Calculated properties

We ran HSE06 on LiAl(SO4)2 (#81) and found that its calculated smallest direct gap is 7.73 eV, its D_calc is 2.04 g/cc and its E_hull (compound itself excluded from the hull) is 36 meV per atom.